Simulation summary

B2C2Ca [I4/mcm]
functional: r2SCAN
K/G: 1.39
vl: 10.2 km s⁻¹
transverse sound velocity: 6.17 km s⁻¹
Debye sound velocity vD: 6.82 km s⁻¹
Debye temperature θD: 926 K
minimal lattice thermal conductivity (k_min): 2.6 W/(m·K)

Ba2SiZn3 [Fmmm]
functional: r2SCAN
remark: metallic, and in good metals electrons carry most of the heat
K/G: 1.75
vl: 3.66 km s⁻¹
transverse sound velocity: 2.08 km s⁻¹
Debye sound velocity vD: 2.31 km s⁻¹
Debye temperature θD: 228 K
minimal lattice thermal conductivity (k_min): 0.48 W/(m·K)

Ga2MoO6V [C2/c]
functional: r2SCAN+U
K/G: 3.02
vl: 6.52 km s⁻¹
transverse sound velocity: 3.12 km s⁻¹
Debye sound velocity vD: 3.51 km s⁻¹
Debye temperature θD: 453 K
minimal lattice thermal conductivity (k_min): 1.3 W/(m·K)

C2H14F2Fe2N2O10S2 [P-1]
functional: r2SCAN+U+rVV10
K/G: 2.11
vl: 5.12 km s⁻¹
transverse sound velocity: 2.76 km s⁻¹
Debye sound velocity vD: 3.08 km s⁻¹
Debye temperature θD: 445 K
minimal lattice thermal conductivity (k_min): 1.4 W/(m·K)